Calculated properties

ωB97M-V//r²SCAN+rVV10 run on 2×2-reconstructed AlN(0001) surface with N adatoms and H coverage, reaction GeH4(g) + H* → GeH3* + H2(g) (exchange with a surface group; the molecule's H atom bonds to the surface group's H atom, and the rest of the molecule stays on the surface) at a surface N adatom, in-plane supercell area 1.00 nm² (remark: not checked against measurements) finished: energy barrier measured from the adsorbed state = 2.98 eV, TS energy vs. separated reactants = 2.69 eV, Ea,overall incl. desorption (largest energy increase from any state to a later one) = 2.98 eV
HSE06-D3(BJ)//r²SCAN+rVV10 run on H-terminated Ge(111) (one H per surface Ge atom), etch step (*Ge)GeH3 + HF(g) + H2O(g) → *GeH + GeH3F(g) + H2O(g) (HF breaking the last Ge-Ge back bond, with H2O as the proton's relay), A_cell = 1.25 nm² (remark: r2SCAN+rVV10 missed its lab check on barriers) finished: activation energy Ea with respect to the adsorbed reactant state = 1.69 eV, ETS (relative to separated reactants) = 1.00 eV, backward barrier from the surface-bound products = 1.25 eV
rev-vdW-DF2//r²SCAN+rVV10 run on hydroxylated α-phase Al2O3(0001) at 15.3 bridging OH per nm², reaction O-SiH2(NHtBu)* + H2O → O-SiH2(OH)* + tBuNH2 (co-reactant's ligand exchange; following O-H* + SiH2(NHtBu)2 → O-SiH2(NHtBu)* + tBuNH2; the grafted Si is bonded to one O of the surface), A_cell = 1.37 nm² (remark: r2SCAN+rVV10 missed its lab check on barriers) finished: reaction barrier with respect to the adsorbed initial state = 0.96 eV, energy of the transition state with respect to the infinitely separated reactants = 0.34 eV, reverse activation energy from an intermediate = 1.20 eV
r²SCAN+rVV10 run on clean Cu(111), reaction SiCl4 → SiCl3* + Cl* (dissociative adsorption), in-plane supercell area 0.88 nm² (remark: this method missed its lab check on barriers) finished: energy barrier measured from the adsorbed state = 0.78 eV, TS energy vs. separated reactants = 0.29 eV, reverse activation energy = 1.77 eV, overall activation energy, largest rise from any state to a later one = 0.78 eV
RPBE//r²SCAN+rVV10 run on Si(110) (rest of the surface covered with H), reaction Ge2H5* + H* → GeH2* + GeH4(g) (elimination from an adsorbed fragment; the group's GeH3 leaves with the other site's H, and its Ge atom bonds to that site) at two bonded surface atoms (Si-Ge2H5 and Si-H), A_cell = 1.25 nm² (remark: not checked against measurements; a higher saddle may lie on the way; the saddle covers only part of the step) finished: energy barrier = 2.66 eV, backward activation energy from the adsorbed product complex = 1.18 eV
rev-vdW-DF2//r²SCAN+rVV10 run on clean GaN(000-1)-2×2 with Ga adatoms, reaction B(C2H5)3(g) → B(C2H5)2* + C2H5* (dissociative adsorption; B(C2H5)2 goes to the N rest atom and C2H5 to the Ga adatom) at an adatom and the nearest rest atom (bare Ga and bare N), 1.05 nm² cell (remark: r2SCAN+rVV10 missed its lab check on barriers) finished: energy barrier measured from the adsorbed state = 0.44 eV, TS energy vs. separated reactants = -0.49 eV, reverse activation energy = 2.34 eV, overall activation energy, largest rise from any state to a later one = 0.44 eV
rev-vdW-DF2//r²SCAN+rVV10 run on amorphous SiO2 slab carrying 4.1 F atoms per nm² of surface, etch step (*O)2SiF2 + ClF3(g) → (*O)SiF3 + *OClF2 (ClF3 breaking the Si-O back bond), at the Si atom initially bonded to two F (1.56, 1.58 Å) and two O (1.60, 1.61 Å), 1.61 Å bond cleaved, 1.45 nm² surface cell (remark: r2SCAN+rVV10 missed its lab check on barriers; a lower path may exist; one patch of a glass that a learned potential made; one site of one small amorphous model; the surface is metastable, as it has a lower form) finished: activation energy Ea with respect to the adsorbed reactant state = 0.80 eV, ETS (relative to separated reactants) = 0.37 eV, reverse activation energy = 0.55 eV, overall activation energy (maximum energy increase from any state to any subsequent state) = 0.80 eV
HSE06-D3(BJ)//r²SCAN+rVV10 run on otherwise uncovered Si0.5Ge0.5(001)-2×1, commensurate with the silicon lattice at −2.0% strain, reaction BCl* → B* + Cl* (decomposition of an adsorbed fragment; the group's Cl moves to a surface Ge atom that is bonded to its site) bridging neighbouring atoms of two dimers in one row (Si and Si), in-plane supercell area 2.36 nm² (remark: r2SCAN+rVV10 missed its lab check on barriers; a state with two lone dangling bonds may have a lower, spin-polarized form; one random arrangement of the alloy; the reference surface relaxed to a lower form) finished: energy barrier = 1.51 eV, reverse activation energy = 0.94 eV
RPBE//r²SCAN+rVV10 run on clean Co(0001), reaction OMe* → O* + CH3* (ligand's decomposition on a metal; following MeOH → OMe* + H), in-plane supercell area 0.84 nm² (remark: not checked against measurements) finished: energy barrier = 1.44 eV, reverse activation energy = 1.55 eV
HSE06-D3(BJ)//r²SCAN+rVV10 run on otherwise H-passivated 3C-SiC(001)-2×1, reaction SiH3CH3(g) → SiH2CH3* + H* (dissociative adsorption) at the two atoms of one dimer (bare Si and bare Si), in-plane supercell area 1.52 nm² (remark: r2SCAN+rVV10 missed its lab check on barriers) finished: energy barrier measured from the adsorbed state = 0.17 eV, TS energy vs. separated reactants = -0.72 eV, reverse activation energy = 2.69 eV
ωB97M-V//r²SCAN+rVV10 run on hexagonal wurtzite ZnO(0001) surface hydroxylated with 5.6 bridge-bonded OH per nm², reaction O-SnBr3* + H2O → O-SnBr2(OH)* + HBr (co-reactant's ligand exchange; following O-H* + SnBr4 → O-SnBr3* + HBr; the grafted Sn is bonded to one O and one OH of the surface), in-plane supercell area 1.08 nm² (remark: r2SCAN+rVV10 missed its lab check on barriers; a lower path may exist; other bonds change too; the barrier may be largely the molecule's release from another site; the polar slab has an unscreened field; the products lie above the transition state; the reference surface relaxed to a lower form; the saddle covers only part of the step; the saddle may be that of another motion) finished: energy barrier measured from the adsorbed state = 1.10 eV, TS energy vs. separated reactants = -0.24 eV, Ea,overall incl. desorption (largest energy increase from any state to a later one) = 1.94 eV
RPBE//r²SCAN+rVV10 run on clean GaAs(111)B-(2×2) surface, reaction CBr4(g) → CBr3* + Br* (dissociative adsorption) at two atoms of one trimer (bare As and bare As), in-plane supercell area 1.66 nm² (remark: r2SCAN+rVV10 missed its lab check on barriers; a structure isn't fully relaxed; the path was followed in a higher electronic state) finished: energy barrier measured from the adsorbed state = 1.65 eV, TS energy vs. separated reactants = 1.74 eV, reverse activation energy = 1.36 eV, overall activation energy, largest rise from any state to a later one = 1.74 eV
HSE06-D3(BJ)//r²SCAN+rVV10 run on bare β-Si3N4(0001), reaction SiH3* → SiH2* + H* (further dissociation; following SiH3(NiPr2) → SiH3* + NiPr2*; the grafted Si is bonded to one N of the surface), A_cell = 1.50 nm² (remark: not checked against measurements) finished: energy barrier = 0.49 eV, reverse activation energy = 0.20 eV
r²SCAN+rVV10 run on fluorinated monoclinic ZrO2(-111), with 18.0 F per nm², ligand transfer F* + B(CH3)3 → CH3* + BF(CH3)2, which hands CH3 to a top Zr atom (originally bonded to 5 F and 3 O), 1.33 nm² cell (remark: this method missed its lab check on barriers; the starting site has a lower form; the surface is metastable, as it has a lower form) finished: energy barrier from the adsorbed state = 1.25 eV, ETS relative to the separated reactants = 0.85 eV, backward barrier from the adsorbed product state = 0.33 eV, Ea,overall (largest rise from any state to a later one, incl. desorption) = 1.25 eV
RPBE//r²SCAN+rVV10 run on otherwise H-covered diamond(110), reaction Cl* + H* → HCl(g) (recombinative desorption) at two bonded surface atoms (C-Cl and C-H), 1.07 nm² cell (remark: r2SCAN+rVV10 missed its lab check on barriers; a higher saddle may lie on the way; the saddle may be that of another motion) finished: energy barrier = 1.76 eV, backward barrier from the adsorbed products = 0.02 eV, Ea,overall incl. desorption (largest energy increase from any state to a later one) = 1.76 eV
rev-vdW-DF2 on r²SCAN+rVV10 geometries run on phosphosilicate glass (PSG) with P:Si = 1:8 (Si32P4O74 model), reaction P=O + HCl → P(Cl)-OH of one molecule with one P=O bond, for the bond with the lowest-lying transition state identified (remark: barely checked against measurements; the glass is a bond-switching model; probably about 0.2 eV too low, to judge by coupled cluster on molecules) finished: activation barrier ΔE‡ referenced to the molecule's most stable precursor state at the bond = 0.94 eV
rev-vdW-DF2//r²SCAN+rVV10 run on NH2/OH/NH-terminated a-Si2N2O (1.7, 3.4 and 3.4 groups/nm², respectively), etch step (*N)(*O)2SiF + HF(g) + H2O(g) → (*N)(*O)SiF2 + *OH + H2O(g) (HF breaking the Si-O back bond, with H2O as the proton's relay), reacting Si with initial Si–F 1.59 Å, Si–O 1.62 and 1.62 Å and Si–N 1.70 Å, 1.62 Å bond cleaved, 1.18 nm² supercell (remark: r2SCAN+rVV10 missed its lab check on barriers; a higher saddle may lie on the way; a lower path may exist; its edge-sharing tetrahedra may be unusually reactive; one patch of a glass that a learned potential made; one site of one small amorphous model; the surface is metastable, as it has a lower form) finished: activation energy Ea with respect to the adsorbed reactant state = 2.09 eV, ETS (relative to separated reactants) = 0.61 eV, backward barrier from the surface-bound products = 1.25 eV
rev-vdW-DF2//r²SCAN+rVV10 run on β-ZrF4(100), ligand transfer F* + GaCl3 → Cl* + GaFCl2, which hands Cl to a top Zr atom (originally bonded to 6 F), 1.54 nm² cell (remark: r2SCAN+rVV10 missed its lab check on barriers; a higher saddle may lie on the way) finished: energy barrier from the adsorbed state = 0.48 eV, ETS relative to the separated reactants = -0.45 eV, backward barrier from the adsorbed product state = 0.06 eV, Ea,overall (largest rise from any state to a later one, incl. desorption) = 1.55 eV
r²SCAN+rVV10 run on H-passivated InN(0001), except at the reaction site, reaction H2O(g) + C2H5* → OH* + C2H6(g) (exchange with a surface group; the molecule's H atom bonds to the surface group's C atom, and the rest of the molecule stays on the surface) at a surface In atom, 3/4 ML H, with an H-terminated In neighbour, 1.30 nm² supercell (remark: not checked against measurements) finished: energy barrier measured from the adsorbed state = 0.86 eV, TS energy vs. separated reactants = -0.30 eV, backward barrier from the adsorbed products = 0.93 eV
RPBE//r²SCAN+rVV10 run on otherwise unpassivated InAs(110) surface, reaction C2H5* + H* → C2H6(g) (recombinative desorption) at two top atoms that face each other across a trough (In-C2H5 and As-H), in-plane supercell area 1.57 nm² (remark: r2SCAN+rVV10 missed its lab check on barriers) finished: energy barrier = 0.96 eV, backward barrier from the adsorbed products = 2.08 eV